Simulation summary

GW (G0W0@PBE) gives B2NP (P3m1, No. 156) (pressure: 1.5 GPa) a theoretical direct band gap of 1.973 eV. LAK gives ordered Sc0.5Al0.5N (P3m1, No. 156) a theoretical direct band gap of 3.624 eV.